Calculated properties

- bare monoclinic HfO2(001), etch step *HfBr2 + HBr(g) → *HfBr2-Br + H (on 1 O), where Br is shared with Hf (HBr splitting its H-Br bond; once the site has reacted with 2 HBr), 1.06 nm² cell: r2SCAN+rVV10 (remark: the surface is metastable, as it has a lower form) interatomic Hf-Br distance in the activated complex (bond made by the reaction) 3.45 Å, r(Br-H) at the TS, bond broken 1.53 Å, lower bound on the imaginary frequency of the transition state 91 cm-1
- amorphous SiO2 with 4.1 OH per nm², reaction O-H* + Si3H8 → O-SiH2(SiH3)* + SiH4 (first ligand exchange), 1.45 nm² cell: rev-vdW-DF2//r2SCAN+rVV10 (remark: r2SCAN+rVV10 missed its lab check on barriers; one patch of a glass that a learned potential made) barrier height ΔE‡ referenced to the adsorbed reactant state 1.81 eV, relative energy of the TS (separated reactants = 0) 1.12 eV, transition-state energy relative to the adsorbed products 2.33 eV, overall E_a (max. rise from any state to a later state, incl. desorption) 1.81 eV